Crystal	Symmetry	Case	Functional	Remark	Result
bare (-111) surface of monoclinic ZrO2	-	Cl atom (in Cl2P; bonded to P, and to Zr of the surface; one of 2 alike) of reacted PCl3 (split into Cl2P (on O and Zr) and Cl (on Zr)), surface coverage 0.75 nm⁻²	r2SCAN on r2SCAN+rVV10 geometries	other products may be lower	Bader charge on Cl in the ground state -0.52 e; Bader atomic charge q(Cl) in the core-hole final state, hole charge counted 0.09 e; gain in QTAIM electron population of the adsorbate due to the core hole (exaggerates the charge transfer) 0.23; highest minus lowest initial-state Cl 2p3/2 core-level shift (CLS) among like atoms 0.12 eV
bare β-Si3N4(10-10)	-	Cl atom (bonded to Si of the surface) of reacted SiMe3Cl (split into C3H9Si (on N) and Cl (on Si)), coverage 0.76 per nm²	r2SCAN on r2SCAN+rVV10 geometries	other products may be lower	Bader charge on Cl in the ground state -0.76 e; Bader atomic charge q(Cl) in the core-hole final state, hole charge counted 0.02 e; gain in QTAIM electron population of the adsorbate due to the core hole (exaggerates the charge transfer) 0.20
low-cristobalite SiO2 (101) facet carrying trimethylsilyloxy groups at 2.4/nm² and OH at 2.4/nm²	-	Cl atom (bonded to Al; one of 2 alike) of intact adsorbed AlMeCl2, surface coverage 0.61 nm⁻²	r2SCAN on r2SCAN+rVV10 geometries	one of several forms of this termination	Bader charge on Cl in the ground state -0.81 e; Bader atomic charge q(Cl) in the core-hole final state, hole charge counted -0.01 e; gain in QTAIM electron population of the adsorbate due to the core hole (exaggerates the charge transfer) 0.12; highest minus lowest initial-state Cl 2p3/2 core-level shift (CLS) among like atoms 0.19 eV
bare W(110) slab	-	Cl atom (bonded to 3 W of the surface; one of 2 alike) of the adsorbed product of the step TiCl3* → TiCl2* + Cl* (earlier: TiCl4 dissociates at its bond to Cl), surface coverage 0.88 nm⁻²	r2SCAN on r2SCAN+rVV10 geometries	the product may have lower forms	Bader charge on Cl in the ground state -0.63 e; Bader atomic charge q(Cl) in the core-hole final state, hole charge counted -0.12 e; gain in QTAIM electron population of the adsorbate due to the core hole (exaggerates the charge transfer) 0.54
clean AlN(10-10)	-	Cl atom (in Cl3Ti; bonded to Ti, and to Al of the surface; Cl-Ti 2.49 Å, Cl-surface Al 2.27 Å) of the adsorbed product of the step TiCl4 → TiCl3* + Cl*, surface coverage 1.08 nm⁻²	r2SCAN on r2SCAN+rVV10 geometries	the product may have lower forms	Bader charge on Cl in the ground state -0.77 e; Bader atomic charge q(Cl) in the core-hole final state, hole charge counted -0.05 e; gain in QTAIM electron population of the adsorbate due to the core hole (exaggerates the charge transfer) 0.21
hydroxylated α-Al2O3(0001) termination with 15.3 μ-OH/nm²	-	Cl atom (in ClTi; bonded to Ti) of the adsorbed product of the step O-H* + (O)2TiCl2* → (O)3TiCl* + HCl (earlier: TiCl4 binds at O-H and loses Cl as HCl, then the grafted group loses Cl as HCl to another O-H), surface coverage 0.73 nm⁻²	r2SCAN on r2SCAN+rVV10 geometries	the product may have lower forms	Bader charge on Cl in the ground state -0.68 e; Bader atomic charge q(Cl) in the core-hole final state, hole charge counted 0.08 e; gain in QTAIM electron population of the adsorbate due to the core hole (exaggerates the charge transfer) 0.31
metal-insulator-metal stack of monoclinic (010) ZrO2 with (001) TiN electrodes	-	added Cl atom (bonded to 2 Zr at 2.53 to 2.61 Å and 1 Ti at 2.54 Å; 2.3 Å into the monoclinic ZrO2(010) from the electrode's outer plane) at Cl on O's site (2.3 Å into the monoclinic ZrO2(010) from the electrode's outer plane) in a stack	r²SCAN	one small model of the interface; the stack has a lower, rebuilt form; includes a wider rearrangement of the stack; the stack's own moments are left out	Bader charge on Cl in the ground state -0.73 e; core-hole-induced increase in on-site electron occupation for bands within about 1 eV of E_F 0.02
hydroxylated h-La2O3(0001) with 10.0 OH nm⁻²	-	Cl atom (bonded to Hf) of intact adsorbed HfCl4, surface coverage 0.83 nm⁻²	r2SCAN on r2SCAN+rVV10 geometries	one of several forms of this termination; the surface is metastable, as it has a lower form; a bond of the surface opens	Bader charge on Cl in the ground state -0.70 e
bare θ-TaN(0001), ending in Ta	-	Cl atom (bonded to 3 Ta of the surface) of reacted MoO2Cl2 (split into ClMo (on Ta), 2 × O (on Ta) and Cl (on Ta)), coverage 1.12 per nm²	r2SCAN on r2SCAN+rVV10 geometries	the surface is metastable, as it has a lower form; other products may be lower	Bader charge on Cl in the ground state -0.64 e; Bader atomic charge q(Cl) in the core-hole final state, hole charge counted -0.10 e; gain in QTAIM electron population of the adsorbate due to the core hole (exaggerates the charge transfer) 0.56
bare Ta(110) slab	-	Cl atom (bonded to Si, and to 3 Ta of the surface) of intact adsorbed SiMe3Cl, surface coverage 0.81 nm⁻²	r2SCAN on r2SCAN+rVV10 geometries	at best metastable, as a reacted form is lower	Bader charge on Cl in the ground state -0.90 e; Bader atomic charge q(Cl) in the core-hole final state, hole charge counted -0.36 e; gain in QTAIM electron population of the adsorbate due to the core hole (exaggerates the charge transfer) 0.51
bare (10-10) facet of hexagonal wurtzite ZnO	-	Cl atom (bonded to 2 Zn of the surface) of reacted MoO2Cl2 (split into ClMoO2 (on O and Zn) and Cl (on Zn)), surface coverage 0.75 nm⁻²	r2SCAN on r2SCAN+rVV10 geometries	other products may be lower	Bader charge on Cl in the ground state -0.58 e; Bader atomic charge q(Cl) in the core-hole final state, hole charge counted 0.07 e; gain in QTAIM electron population of the adsorbate due to the core hole (exaggerates the charge transfer) 0.32
bare Ir(111) slab	-	Cl atom (bonded to 3 Ir of the surface) of the adsorbed product of the step MoCl4* → MoCl3* + Cl* (earlier: MoCl5 dissociates at its bond to Cl), surface coverage 0.98 nm⁻²	r2SCAN on r2SCAN+rVV10 geometries	the product may have lower forms	Bader charge on Cl in the ground state -0.35 e; Bader atomic charge q(Cl) in the core-hole final state, hole charge counted 0.02 e; gain in QTAIM electron population of the adsorbate due to the core hole (exaggerates the charge transfer) 0.70
clean NiSi(010) (Pnma setting, b the shortest axis)	-	Cl atom (bonded to W, and to Ni of the surface; one of 2 alike) of intact adsorbed WCl5, surface coverage 0.89 nm⁻²	r2SCAN on r2SCAN+rVV10 geometries	the thin slab distorts; the surface is metastable, as it has a lower form; at best metastable, as a reacted form is lower	Bader charge on Cl in the ground state -0.55 e; Bader atomic charge q(Cl) in the core-hole final state, hole charge counted -0.03 e; gain in QTAIM electron population of the adsorbate due to the core hole (exaggerates the charge transfer) 0.60
hydrogen-passivated Si0.5Ge0.5(100)-2×1 surface (one H on each dimer atom)	-	Cl atom (in Cl3Ga; bonded to Ga; one of 2 alike) of reacted GaCl3 (inserted into a surface Ge-Si bond), surface coverage 0.82 nm⁻²	r2SCAN on r2SCAN+rVV10 geometries	one random arrangement of the alloy; other products may be lower	Bader charge on Cl in the ground state -0.58 e; Bader atomic charge q(Cl) in the core-hole final state, hole charge counted 0.10 e; gain in QTAIM electron population of the adsorbate due to the core hole (exaggerates the charge transfer) 0.35
Ti	P63/mmc	Cl migration by the interstitial mechanism, at the highest saddle for diffusion in three dimensions, Cl next to 6 Ti, host Ti displaced off the lattice sites	r²SCAN	-	Cl Bader charge -1.28 e; Bader atomic volume of chlorine 17.6 Å³
Al3Ni2	P-3m1, trigonal	Cl bound to the Ni vacancy, Cl adjacent to 4 Al	r²SCAN	-	Cl Bader charge -1.17 e; Bader atomic volume of chlorine 21.1 Å³